Interstitial Fe in wurtzite GaN [P63mc] (charge +2, spin 2, about Cs symmetry, nucleus: Ga with 4 N at 1.84 to 2.20 Å and 1 Fe at 2.31 Å, 2.31 Å from the atom with the most spin) was studied in HSE06 hybrid DFT (remark: the isotropic part lacks core polarization), where its principal ⁶⁹Ga hyperfine value (smallest in size) equals -26.1 MHz, its principal ⁶⁹Ga hyperfine value (middle in size) equals -27.1 MHz and its principal ⁶⁹Ga hyperfine value (largest in size) equals -28.0 MHz.